Relaxed structures from a DFT study of these cases:
- HfCl4 adsorbed on a full inhibitor layer of pinacolborane (bound by HBpin → BC6H12O2* + ½ H2; 2.7 per nm²) on bare W(110)
- the reaction HfCl4 → HfCl3* + Cl* at a full inhibitor layer of pinacolborane (bound by HBpin → BC6H12O2* + ½ H2; 2.7 per nm²) on bare W(110)
- the reaction [C6H12BO2]* + HfCl4 → Cl* + [C6H12BO2]HfCl3* at a full inhibitor layer of pinacolborane (bound by HBpin → BC6H12O2* + ½ H2; 2.7 per nm²) on bare W(110)
- HfCl4 adsorbed on a full inhibitor layer of pinacolborane (bound by HBpin → BC6H12O2* + ½ H2; 2.7 per nm²), less one molecule per cell, on bare W(110)
- the reaction HfCl4 → HfCl3* + Cl* at a full inhibitor layer of pinacolborane (bound by HBpin → BC6H12O2* + ½ H2; 2.7 per nm²), less one molecule per cell, on bare W(110)

They can include metastable forms and reference structures, such as a clean host or a free molecule. Learned potentials proposed many of the starting structures, and made any amorphous part.

A slab (B4C24Cl4H48HfO8W84), relaxed in r2SCAN+rVV10 with the first 42 atoms held:
173
Lattice="12.9382 0 0 -5.9863 11.47 0 0 0 30" pbc="T T F"
W 3.862 0.273 6
W 11.586 0.819 6
W 6.373 1.365 6
W 1.159 1.912 6
W 8.883 2.458 6
W 3.669 3.004 6
W -1.545 3.55 6
W 6.179 4.096 6
W 0.965 4.643 6
W 8.69 5.189 6
W 3.476 5.735 6
W -1.738 6.281 6
W 5.986 6.827 6
W 0.772 7.374 6
W 8.497 7.92 6
W 3.283 8.466 6
W -1.931 9.012 6
W 5.793 9.558 6
W 0.579 10.104 6
W -4.635 10.651 6
W 3.09 11.197 6
W 0 0 8.235
W 7.724 0.546 8.235
W 2.51 1.092 8.235
W 10.235 1.639 8.235
W 5.021 2.185 8.235
W -0.193 2.731 8.235
W 7.531 3.277 8.235
W 2.317 3.823 8.235
W 10.042 4.37 8.235
W 4.828 4.916 8.235
W -0.386 5.462 8.235
W 7.338 6.008 8.235
W 2.124 6.554 8.235
W -3.09 7.101 8.235
W 4.635 7.647 8.235
W -0.579 8.193 8.235
W 7.145 8.739 8.235
W 1.931 9.285 8.235
W -3.283 9.832 8.235
W 4.441 10.378 8.235
W -0.772 10.924 8.235
W 6.387 1.356 10.446
W 0.543 10.107 10.437
W 3.857 0.281 10.494
W 11.581 0.807 10.475
W 1.169 1.927 10.477
W 8.89 2.467 10.476
W 3.666 3.01 10.485
W -1.546 3.538 10.461
W 6.175 4.087 10.489
W 0.962 4.656 10.464
W 8.692 5.188 10.479
W 3.475 5.739 10.493
W -1.73 6.269 10.462
W 5.987 6.807 10.47
W 0.769 7.384 10.469
W 8.489 7.934 10.456
W 3.292 8.468 10.482
W -1.94 9.004 10.49
W 5.787 9.557 10.484
W -4.627 10.666 10.467
W 3.086 11.189 10.473
W 0.01 0.001 12.628
W 7.725 0.566 12.606
W 10.253 1.601 12.634
W -0.177 2.71 12.606
W 7.532 3.271 12.635
W -0.352 5.466 12.575
W -3.106 7.065 12.644
W 7.162 8.746 12.559
W 1.898 9.308 12.618
W -0.751 10.935 12.618
W 2.519 1.086 12.664
W 4.981 2.217 12.721
W 2.289 3.853 12.688
W 10.082 4.314 12.705
W 4.858 4.927 12.668
W 7.338 6.007 12.661
W 2.141 6.606 12.662
W 4.639 7.604 12.683
W -0.586 8.174 12.705
W -3.293 9.868 12.714
W 4.469 10.403 12.716
B -2.464 8.176 14.447
B 9.361 5.931 14.535
B 2.999 8.727 14.467
O 4.448 9.038 14.517
B 3.913 2.856 14.65
O 2.873 3.871 14.753
H 7.897 3.261 14.911
O 10.264 4.844 14.864
H -1.013 10.967 14.858
O -3.315 9.176 15.002
O -1.247 8.166 15.169
H 0.352 3.322 15.33
H 0.511 10.122 15.327
H 9.624 2.288 15.457
O 8.378 5.955 15.53
H 6.425 7.578 15.543
H 6.543 4.172 15.613
H 6.832 9.96 15.601
H 1.044 5.612 15.74
C -0.473 10.438 15.668
H 3.211 0.195 15.779
H 1.334 1.934 15.815
C 7.505 3.72 15.835
O 2.595 8.586 15.794
H 5.522 11.131 15.776
H 3.165 11.202 15.809
O 4.143 2.442 15.965
H 4.853 6.906 15.971
C 4.917 9.052 15.95
H 11.229 2.58 16.125
C 1.064 2.957 16.081
C 2.265 3.88 16.093
C 5.906 10.177 16.141
C 10.171 2.812 16.245
C 9.955 4.309 16.198
C 5.557 7.708 16.192
C -1.261 9.247 16.172
H 2.677 6.004 16.254
C -2.783 9.564 16.309
C 8.473 4.761 16.368
C 1.858 5.303 16.404
H -0.363 11.196 16.449
H 7.36 2.894 16.535
H 4.777 4.971 16.457
C -3.103 11.008 16.583
C 3.547 9.24 16.67
H -4.181 11.126 16.714
H -0.996 4.779 16.827
C 3.14 10.706 16.784
C 3.464 3.317 16.911
H 0.57 2.962 17.056
C -2.014 5.009 17.136
H -2.136 6.089 17.09
H -3.341 7.617 17.087
H 9.839 2.427 17.214
H 5.89 7.625 17.229
H 0.45 8.479 17.177
H 6.138 10.268 17.208
H 2.12 10.756 17.165
C 4.451 4.395 17.322
C -3.5 8.67 17.307
H -4.571 8.862 17.26
H 1.505 5.383 17.436
C -0.591 8.699 17.418
H 3.795 11.244 17.472
H -2.607 11.319 17.504
H 5.324 3.916 17.765
C 8.091 5.154 17.783
H 7.055 5.492 17.795
H -1.067 7.786 17.771
H 2.359 1.723 17.901
H 3.633 7.494 17.951
C 3.484 8.57 18.029
C 3.046 2.529 18.138
H 4.017 5.075 18.058
H -2.153 4.678 18.167
H 8.717 5.96 18.164
H -0.618 9.439 18.223
H -3.136 8.886 18.315
H 8.181 4.297 18.455
H 2.505 8.751 18.476
H 3.931 2.104 18.615
H 4.244 8.983 18.696
H 2.563 3.196 18.856
Cl 6.881 8.173 19.933
Cl -3.336 10.787 20.505
Cl -2.464 7.061 20.562
Hf -4.074 8.656 21.019
Cl 8.447 8.592 23.281

A slab (B4C24Cl4H48HfO8W84), relaxed in r2SCAN+rVV10 with the first 42 atoms held:
173
Lattice="12.9382 0 0 -5.9863 11.47 0 0 0 30" pbc="T T F"
W 3.862 0.273 6
W 11.586 0.819 6
W 6.373 1.365 6
W 1.159 1.912 6
W 8.883 2.458 6
W 3.669 3.004 6
W -1.545 3.55 6
W 6.179 4.096 6
W 0.965 4.643 6
W 8.69 5.189 6
W 3.476 5.735 6
W -1.738 6.281 6
W 5.986 6.827 6
W 0.772 7.374 6
W 8.497 7.92 6
W 3.283 8.466 6
W -1.931 9.012 6
W 5.793 9.558 6
W 0.579 10.104 6
W -4.635 10.651 6
W 3.09 11.197 6
W 0 0 8.235
W 7.724 0.546 8.235
W 2.51 1.092 8.235
W 10.235 1.639 8.235
W 5.021 2.185 8.235
W -0.193 2.731 8.235
W 7.531 3.277 8.235
W 2.317 3.823 8.235
W 10.042 4.37 8.235
W 4.828 4.916 8.235
W -0.386 5.462 8.235
W 7.338 6.008 8.235
W 2.124 6.554 8.235
W -3.09 7.101 8.235
W 4.635 7.647 8.235
W -0.579 8.193 8.235
W 7.145 8.739 8.235
W 1.931 9.285 8.235
W -3.283 9.832 8.235
W 4.441 10.378 8.235
W -0.772 10.924 8.235
W 6.388 1.356 10.446
W 0.543 10.107 10.436
W 3.857 0.281 10.495
W 11.581 0.806 10.475
W 1.169 1.926 10.476
W 8.89 2.466 10.476
W 3.666 3.011 10.484
W -1.546 3.538 10.462
W 6.175 4.087 10.489
W 0.961 4.656 10.463
W 8.693 5.189 10.479
W 3.474 5.739 10.493
W -1.73 6.27 10.463
W 5.987 6.807 10.471
W 0.769 7.384 10.469
W 8.489 7.934 10.457
W 3.292 8.468 10.481
W -1.94 9.005 10.491
W 5.788 9.557 10.484
W -4.627 10.666 10.467
W 3.086 11.189 10.473
W 0.01 0.001 12.628
W 7.726 0.566 12.605
W 10.253 1.601 12.634
W -0.176 2.709 12.607
W 7.534 3.271 12.634
W -0.353 5.467 12.576
W -3.105 7.068 12.648
W 7.162 8.746 12.559
W 1.901 9.305 12.618
W -0.751 10.937 12.619
W 2.518 1.088 12.665
W 4.982 2.217 12.718
W 2.288 3.85 12.685
W 10.081 4.314 12.705
W 4.859 4.927 12.668
W 7.339 6.006 12.661
W 2.139 6.606 12.659
W 4.638 7.603 12.683
W -0.586 8.175 12.708
W -3.294 9.869 12.715
W 4.469 10.403 12.714
B 9.365 5.932 14.539
B -2.462 8.185 14.452
B 2.996 8.769 14.476
O 4.452 9.031 14.516
B 3.921 2.866 14.645
O 2.886 3.889 14.745
H 7.906 3.261 14.924
O 10.271 4.845 14.861
H -1.031 10.98 14.85
O -3.315 9.179 15.012
O -1.241 8.18 15.167
H 0.366 3.345 15.322
H 0.507 10.153 15.319
H 9.641 2.289 15.461
O 8.389 5.954 15.539
H 6.558 4.169 15.637
H 6.389 7.528 15.561
H 6.863 9.899 15.565
H 1.062 5.636 15.727
C -0.481 10.459 15.66
H 3.194 0.2 15.794
H 1.341 1.957 15.824
O 2.591 8.657 15.804
H 5.591 11.114 15.752
H 3.249 11.257 15.791
C 7.522 3.719 15.852
C 4.927 9.053 15.947
O 4.149 2.455 15.962
H 4.797 6.913 16.011
H 11.249 2.581 16.125
C 1.074 2.985 16.078
C 2.279 3.903 16.086
C 5.949 10.148 16.114
C 10.19 2.814 16.246
C 9.974 4.31 16.198
H 2.696 6.028 16.239
C 5.528 7.697 16.212
C -1.255 9.263 16.172
C -2.779 9.565 16.321
C 8.492 4.762 16.378
H 4.801 4.978 16.446
C 1.875 5.329 16.391
H -0.377 11.221 16.437
H 7.383 2.893 16.553
C -3.111 11.007 16.597
C 3.565 9.292 16.67
H -4.191 11.116 16.728
H -0.972 4.783 16.802
C 3.206 10.771 16.77
C 3.474 3.338 16.905
H 0.58 3 17.052
C -1.987 5.011 17.125
H -2.11 6.092 17.081
H -3.3 7.615 17.096
H 2.186 10.858 17.147
H 9.863 2.429 17.217
H 5.863 7.624 17.249
H 0.472 8.513 17.163
H 6.196 10.237 17.176
C 4.466 4.411 17.314
C -3.48 8.663 17.323
H -4.556 8.826 17.256
H 1.523 5.413 17.424
C -0.569 8.721 17.412
H -2.618 11.322 17.518
H 3.877 11.293 17.455
H 5.334 3.931 17.766
C 8.119 5.156 17.796
H 7.079 5.483 17.816
H -1.034 7.803 17.766
H 2.369 1.745 17.889
H 4.032 5.101 18.041
H 3.584 7.555 17.965
C 3.484 8.637 18.036
C 3.052 2.554 18.131
H -2.111 4.676 18.157
H 8.739 5.969 18.169
H -0.601 9.461 18.216
H -3.15 8.876 18.342
H 8.22 4.3 18.468
H 2.518 8.866 18.489
H 3.935 2.133 18.615
H 4.268 9.021 18.692
H 2.559 3.219 18.845
Cl -0.42 0.982 19.067
Cl 6.879 8.814 20.024
Cl -3.143 11.161 20.521
Hf -5.444 10.975 20.566
Cl 6.733 11.467 22.683

A slab (B4C24H48O8W84), relaxed in r2SCAN+rVV10 with the first 42 atoms held:
168
Lattice="12.9382 0 0 -5.9863 11.47 0 0 0 27.5" pbc="T T F"
W 3.862 0.273 6
W 11.586 0.819 6
W 6.373 1.365 6
W 1.159 1.912 6
W 8.883 2.458 6
W 3.669 3.004 6
W -1.545 3.55 6
W 6.179 4.096 6
W 0.965 4.643 6
W 8.69 5.189 6
W 3.476 5.735 6
W -1.738 6.281 6
W 5.986 6.827 6
W 0.772 7.374 6
W 8.497 7.92 6
W 3.283 8.466 6
W -1.931 9.012 6
W 5.793 9.558 6
W 0.579 10.104 6
W -4.635 10.651 6
W 3.09 11.197 6
W 0 0 8.235
W 7.724 0.546 8.235
W 2.51 1.092 8.235
W 10.235 1.639 8.235
W 5.021 2.185 8.235
W -0.193 2.731 8.235
W 7.531 3.277 8.235
W 2.317 3.823 8.235
W 10.042 4.37 8.235
W 4.828 4.916 8.235
W -0.386 5.462 8.235
W 7.338 6.008 8.235
W 2.124 6.554 8.235
W -3.09 7.101 8.235
W 4.635 7.647 8.235
W -0.579 8.193 8.235
W 7.145 8.739 8.235
W 1.931 9.285 8.235
W -3.283 9.832 8.235
W 4.441 10.378 8.235
W -0.772 10.924 8.235
W 6.387 1.356 10.445
W 0.543 10.107 10.438
W 3.857 0.281 10.494
W 11.58 0.806 10.475
W 1.168 1.926 10.475
W 8.889 2.466 10.475
W 3.666 3.011 10.484
W -1.546 3.539 10.461
W 6.175 4.087 10.488
W 0.962 4.657 10.464
W 8.693 5.188 10.478
W 3.474 5.74 10.493
W -1.73 6.27 10.463
W 5.987 6.807 10.47
W 0.769 7.385 10.47
W 8.489 7.934 10.456
W 3.292 8.468 10.481
W -1.94 9.004 10.491
W 5.787 9.557 10.484
W -4.627 10.666 10.468
W 3.085 11.189 10.472
W 0.01 0.002 12.628
W 7.725 0.564 12.606
W 10.251 1.6 12.632
W -0.176 2.709 12.605
W 7.532 3.27 12.633
W -0.352 5.469 12.576
W -3.108 7.069 12.649
W 7.162 8.746 12.559
W 1.897 9.311 12.62
W -0.753 10.935 12.617
W 2.519 1.087 12.666
W 4.981 2.217 12.719
W 2.288 3.85 12.684
W 10.081 4.314 12.701
W 4.859 4.927 12.667
W 7.337 6.007 12.659
W 2.141 6.608 12.663
W 4.64 7.603 12.685
W -0.588 8.174 12.707
W -3.294 9.869 12.715
W 4.466 10.403 12.715
B 9.359 5.929 14.536
B -2.472 8.182 14.457
B 3.004 8.713 14.464
O 4.449 9.047 14.517
B 3.913 2.861 14.642
O 2.877 3.883 14.748
H 7.903 3.252 14.911
O 10.267 4.841 14.858
H -1.029 10.959 14.865
O -3.322 9.172 15.028
O -1.251 8.165 15.174
H 0.36 3.319 15.327
H 0.502 10.127 15.327
H 9.631 2.281 15.442
O 8.383 5.946 15.539
H 6.553 4.163 15.616
H 6.494 7.683 15.554
H 6.796 10.072 15.591
H 1.043 5.616 15.728
C -0.481 10.437 15.674
H 5.436 11.189 15.744
H 3.211 0.189 15.818
H 1.35 1.938 15.814
C 7.514 3.71 15.836
O 2.606 8.562 15.793
H 3.095 11.188 15.832
C 4.919 9.089 15.947
O 4.145 2.451 15.962
H 4.958 6.939 15.987
H 11.242 2.573 16.097
C 1.074 2.961 16.079
C 2.27 3.891 16.086
C 5.859 10.258 16.125
C 10.184 2.802 16.227
C 9.966 4.299 16.189
H 2.672 6.018 16.244
C 5.62 7.779 16.202
C -1.259 9.241 16.182
C -2.782 9.551 16.336
C 8.485 4.75 16.369
H 4.772 4.994 16.428
C 1.856 5.313 16.395
H 7.369 2.883 16.536
H -0.371 11.196 16.453
C -3.104 10.995 16.616
C 3.542 9.231 16.67
H -4.183 11.11 16.741
H -0.981 4.768 16.799
C 3.094 10.684 16.802
C 3.472 3.335 16.902
H 0.582 2.965 17.054
C -1.995 4.994 17.122
H -2.118 6.075 17.082
H -3.314 7.606 17.118
H 9.862 2.413 17.197
H 5.957 7.719 17.239
H 0.464 8.46 17.154
H 6.083 10.376 17.19
H 2.075 10.699 17.191
C 4.459 4.419 17.299
C -3.49 8.655 17.339
H -4.565 8.826 17.268
H 1.501 5.392 17.426
C -0.571 8.687 17.415
H 3.737 11.236 17.491
H -2.614 11.303 17.541
H 5.339 3.946 17.733
C 8.11 5.135 17.788
H 7.073 5.471 17.805
H -1.047 7.775 17.772
H 2.382 1.743 17.902
H 3.682 7.474 17.928
H 4.028 5.1 18.037
C 3.501 8.543 18.022
C 3.059 2.558 18.136
H -2.122 4.653 18.152
H 8.736 5.94 18.17
H -0.579 9.425 18.222
H -3.164 8.873 18.359
H 8.202 4.273 18.453
H 2.517 8.689 18.47
H 3.947 2.148 18.62
H 4.25 8.97 18.695
H 2.566 3.228 18.846

A slab (B4C24H48O8W84), relaxed in r2SCAN+rVV10 with the first 42 atoms held:
168
Lattice="12.9382 0 0 -5.9863 11.47 0 0 0 27.5" pbc="T T F"
W 3.862 0.273 6
W 11.586 0.819 6
W 6.373 1.365 6
W 1.159 1.912 6
W 8.883 2.458 6
W 3.669 3.004 6
W -1.545 3.55 6
W 6.179 4.096 6
W 0.965 4.643 6
W 8.69 5.189 6
W 3.476 5.735 6
W -1.738 6.281 6
W 5.986 6.827 6
W 0.772 7.374 6
W 8.497 7.92 6
W 3.283 8.466 6
W -1.931 9.012 6
W 5.793 9.558 6
W 0.579 10.104 6
W -4.635 10.651 6
W 3.09 11.197 6
W 0 0 8.235
W 7.724 0.546 8.235
W 2.51 1.092 8.235
W 10.235 1.639 8.235
W 5.021 2.185 8.235
W -0.193 2.731 8.235
W 7.531 3.277 8.235
W 2.317 3.823 8.235
W 10.042 4.37 8.235
W 4.828 4.916 8.235
W -0.386 5.462 8.235
W 7.338 6.008 8.235
W 2.124 6.554 8.235
W -3.09 7.101 8.235
W 4.635 7.647 8.235
W -0.579 8.193 8.235
W 7.145 8.739 8.235
W 1.931 9.285 8.235
W -3.283 9.832 8.235
W 4.441 10.378 8.235
W -0.772 10.924 8.235
W 6.388 1.356 10.446
W 0.543 10.107 10.438
W 3.857 0.281 10.495
W 11.581 0.806 10.475
W 1.168 1.926 10.476
W 8.89 2.466 10.475
W 3.666 3.01 10.484
W -1.546 3.539 10.461
W 6.175 4.086 10.488
W 0.962 4.657 10.464
W 8.693 5.188 10.478
W 3.475 5.74 10.493
W -1.73 6.27 10.463
W 5.987 6.806 10.47
W 0.769 7.384 10.47
W 8.489 7.934 10.455
W 3.292 8.468 10.482
W -1.94 9.004 10.491
W 5.787 9.557 10.484
W -4.627 10.666 10.468
W 3.085 11.189 10.473
W 0.011 0.001 12.628
W 7.725 0.565 12.605
W 10.252 1.6 12.633
W -0.176 2.71 12.605
W 7.533 3.27 12.634
W -0.351 5.468 12.575
W -3.108 7.068 12.649
W 7.163 8.746 12.559
W 1.897 9.309 12.62
W -0.752 10.935 12.618
W 2.519 1.086 12.665
W 4.981 2.217 12.72
W 2.289 3.851 12.685
W 10.082 4.314 12.702
W 4.859 4.926 12.667
W 7.338 6.006 12.658
W 2.143 6.608 12.664
W 4.641 7.602 12.684
W -0.587 8.174 12.708
W -3.294 9.868 12.714
W 4.467 10.403 12.715
B 9.359 5.929 14.536
B -2.472 8.181 14.457
B 3.001 8.71 14.464
O 4.449 9.039 14.516
B 3.914 2.854 14.646
O 2.876 3.873 14.75
H 7.902 3.254 14.91
O 10.265 4.841 14.86
H -1.028 10.959 14.862
O -3.319 9.171 15.03
O -1.248 8.165 15.169
H 0.356 3.317 15.325
H 0.505 10.126 15.318
H 9.628 2.281 15.45
O 8.381 5.948 15.537
H 6.55 4.165 15.612
H 6.471 7.642 15.551
H 6.81 10.03 15.592
H 1.043 5.612 15.73
C -0.478 10.436 15.668
H 5.466 11.166 15.747
H 3.216 0.186 15.82
H 1.341 1.934 15.814
C 7.511 3.712 15.835
O 2.605 8.562 15.795
H 3.116 11.186 15.817
C 4.919 9.074 15.946
O 4.142 2.443 15.965
H 4.922 6.925 15.986
H 11.237 2.574 16.108
C 1.069 2.957 16.078
C 2.268 3.883 16.087
C 5.876 10.228 16.126
C 10.179 2.804 16.235
C 9.962 4.301 16.192
H 2.675 6.01 16.242
C 5.599 7.752 16.2
C -1.254 9.24 16.178
C -2.777 9.549 16.337
C 8.48 4.753 16.368
H 4.774 4.98 16.437
C 1.858 5.306 16.395
H -0.364 11.195 16.448
H 7.366 2.885 16.533
C -3.098 10.992 16.618
C 3.545 9.231 16.668
H -4.177 11.107 16.745
H -0.986 4.77 16.807
C 3.109 10.688 16.791
C 3.467 3.325 16.905
H 0.575 2.964 17.052
C -2.002 4.999 17.125
H -2.124 6.079 17.08
H -3.312 7.602 17.112
H 0.473 8.459 17.144
H 9.854 2.417 17.205
H 5.936 7.687 17.237
H 6.103 10.34 17.192
H 2.089 10.714 17.178
C 4.455 4.406 17.307
C -3.481 8.651 17.341
H -4.555 8.827 17.279
H 1.505 5.388 17.428
C -0.561 8.685 17.41
H 3.755 11.239 17.477
H -2.606 11.3 17.543
H 5.332 3.93 17.744
C 8.102 5.139 17.787
H 7.063 5.469 17.802
H -1.036 7.774 17.769
H 2.369 1.736 17.902
H 3.667 7.48 17.937
H 4.024 5.088 18.043
C 3.501 8.553 18.025
C 3.052 2.546 18.137
H -2.132 4.665 18.156
H 8.723 5.948 18.167
H -0.566 9.425 18.215
H -3.146 8.861 18.359
H 8.197 4.279 18.454
H 2.522 8.715 18.479
H 3.938 2.128 18.618
H 4.259 8.973 18.69
H 2.564 3.216 18.85

A slab (B4C24Cl4H48HfO8W84), relaxed in r2SCAN+rVV10 with the first 42 atoms held:
173
Lattice="12.9382 0 0 -5.9863 11.47 0 0 0 30" pbc="T T F"
W 3.862 0.273 6
W 11.586 0.819 6
W 6.373 1.365 6
W 1.159 1.912 6
W 8.883 2.458 6
W 3.669 3.004 6
W -1.545 3.55 6
W 6.179 4.096 6
W 0.965 4.643 6
W 8.69 5.189 6
W 3.476 5.735 6
W -1.738 6.281 6
W 5.986 6.827 6
W 0.772 7.374 6
W 8.497 7.92 6
W 3.283 8.466 6
W -1.931 9.012 6
W 5.793 9.558 6
W 0.579 10.104 6
W -4.635 10.651 6
W 3.09 11.197 6
W 0 0 8.235
W 7.724 0.546 8.235
W 2.51 1.092 8.235
W 10.235 1.639 8.235
W 5.021 2.185 8.235
W -0.193 2.731 8.235
W 7.531 3.277 8.235
W 2.317 3.823 8.235
W 10.042 4.37 8.235
W 4.828 4.916 8.235
W -0.386 5.462 8.235
W 7.338 6.008 8.235
W 2.124 6.554 8.235
W -3.09 7.101 8.235
W 4.635 7.647 8.235
W -0.579 8.193 8.235
W 7.145 8.739 8.235
W 1.931 9.285 8.235
W -3.283 9.832 8.235
W 4.441 10.378 8.235
W -0.772 10.924 8.235
W 6.197 4.093 10.43
W 3.458 5.758 10.444
W 3.854 0.272 10.478
W 11.579 0.801 10.474
W 6.373 1.368 10.463
W 1.157 1.912 10.464
W 8.897 2.457 10.463
W 3.668 3.021 10.465
W -1.54 3.55 10.454
W 0.974 4.656 10.47
W 8.7 5.189 10.497
W -1.733 6.269 10.496
W 5.994 6.818 10.471
W 0.771 7.399 10.488
W 8.499 7.915 10.494
W 3.288 8.474 10.491
W -1.945 8.996 10.501
W 5.798 9.55 10.469
W 0.562 10.104 10.473
W -4.635 10.649 10.469
W 3.08 11.176 10.476
W 10.252 1.645 12.542
W 7.689 0.543 12.649
W 2.474 1.095 12.624
W -0.195 2.722 12.617
W 7.545 3.292 12.596
W 2.292 3.822 12.598
W 4.798 4.958 12.623
W -0.354 5.463 12.596
W 4.659 7.668 12.608
W 7.146 8.725 12.602
W -0.773 10.935 12.605
W -5.977 11.458 12.601
W 4.952 2.227 12.682
W 2.146 6.574 12.693
W -0.544 8.218 12.717
W 1.964 9.335 12.726
W -3.302 9.853 12.7
W 10.08 4.352 12.754
W 7.322 5.995 12.773
W -3.002 7.005 12.781
W 4.463 10.378 12.755
B 3.915 5.549 14.546
B -2.396 8.319 14.48
Cl 7.832 2.011 14.723
B 2.906 9.962 14.728
B -2.633 5.724 14.805
H -1.058 11.082 14.826
O -3.362 9.273 14.929
O 4.113 10.742 14.932
H 1.985 3.955 15.045
Hf 6.136 4.029 15.04
O 9.84 4.36 15.001
O 2.85 6.402 14.973
Cl 4.593 2.086 15.132
H -0.573 3.689 15.061
H 0.609 5.096 15.11
H 11.454 2.193 15.17
Cl 7.239 6.272 15.315
O -1.247 8.431 15.264
H 6.249 9.235 15.375
H 2.895 0.321 15.496
H 0.416 10.325 15.519
H 4.799 8.263 15.636
C -1.172 3.079 15.732
C 1.422 4.656 15.686
C -0.59 10.667 15.738
O 4.353 4.917 15.762
H 12.327 0.152 16.007
O -2.022 6.091 16.004
O 2.513 9.504 15.983
C 5.421 9.05 16.067
C 10.524 3.8 16.203
C 2.283 5.77 16.188
C -1.407 9.512 16.238
C -2.949 9.779 16.246
C 4.655 10.344 16.257
H 9.669 1.875 16.41
H 0.57 7.017 16.44
C -3.358 11.224 16.385
H 5.438 0.02 16.451
H 1.02 4.057 16.49
H -4.438 11.29 16.516
H 8.274 0.55 16.556
H -0.565 2.736 16.571
C 5.606 11.389 16.782
C 3.514 5.186 16.926
C 9.694 2.806 16.952
H 2.897 3.096 17.044
C -2.226 5.085 17.028
C 1.508 6.801 16.952
H 2.084 7.715 17.005
H 5.846 8.701 17.009
C 3.319 10.16 17.017
H 11.099 0.832 17.084
H -3.457 7.864 17.073
H 8.162 9.031 17.052
H 3.115 0.213 17.25
H 8.682 3.133 17.151
H 4.573 7.005 17.239
C -3.708 8.908 17.229
H 8.581 5.529 17.256
C 2.546 11.408 17.41
Cl 6.497 3.537 17.478
H -0.116 4.875 17.497
H 0.214 8.992 17.536
C -0.871 9.06 17.584
H 6.141 10.981 17.643
C 3.186 3.916 17.696
C 4.272 6.137 17.812
H 10.186 2.626 17.914
C 9.481 5.446 17.857
H -1.277 8.091 17.867
H 1.609 11.081 17.864
C -1.061 5.027 17.993
H 1.288 6.449 17.961
H 9.064 0.537 18.148
H 5.169 5.64 18.18
H 4.023 8.432 18.164
H 4.048 3.602 18.279
H -3.489 9.188 18.261
C 3.473 9.35 18.288
H -1.135 9.796 18.349
H 2.36 4.132 18.381
H -3.273 6.395 18.359
H 9.306 4.698 18.63
H -1.004 5.953 18.565
H -1.223 4.21 18.7
H 3.658 6.439 18.66
H 2.495 9.121 18.715
H 4.006 9.97 19.013
